AuMn2Si (P4/mmm) was studied in GGA-PBEsol (remark: doubtful), where its crystal density equals 10.66 g cm⁻³.
N4NbTaTi2 (P2/m) (at 8 gigapascals) was studied in MS2, where its N(E) within ~0.2 eV of E_F equals 0.414 states/eV per atom.
Within PET-OMat-S (machine-learned potential), Co5Pd (Amm2) is found to have a Voigt–Reuss–Hill shear modulus of 83.97 GPa, a VRH-averaged elastic modulus E of 216.9 GPa, a ν_VRH of 0.292, a speed of sound (longitudinal, polycrystalline) of 5.482 km/s, a shear sound speed (polycrystalline) of 2.972 km/s and a θ_D^el of 435.2 K.
Within SevenNet-0 (machine-learned potential), Sr3HfTi2O9 (P4/mmm) (+1% biaxial strain in the (100) plane) is found to have an energy difference ΔE with respect to the unstrained lattice of 2.732 meV/atom and an average in-plane stress (tensile positive) of 3.316 GPa.
RuCS (Pmn21) (-3.6% biaxial strain in the (100) plane) was studied in GGA-PBE, where its longest S–neighbour distance in the first coordination sphere equals 1.718 Å and its out-of-plane strain normal to (100) equals 3.049 %.
La2P2TeZn (P-6m2) (+1.5% (0001) biaxial strain, out-of-plane dimension fixed) was studied in GGA-PBE, where its mean nearest-neighbor separation equals 2.662 Å, its smallest first-neighbour distance of phosphorus equals 2.226 Å and its longest P–neighbour distance in the first coordination sphere equals 2.226 Å.
NbO10Ta2V (Pm) (under uniaxial strain of +3% in the [100] direction) was studied in MACE-MPA-0 (machine-learned potential), where its energy difference ΔE with respect to the unstrained lattice equals 4.915 meV/atom and its σ (uniaxial, tension positive) equals 3.295 GPa.
HfWSi4 (Cmmm) was studied in MACE-MPA-0 (machine-learned potential) (remark: without LO-TO splitting), where its highest phonon wavenumber at q = 0 (without LO–TO splitting) equals 353 cm^-1.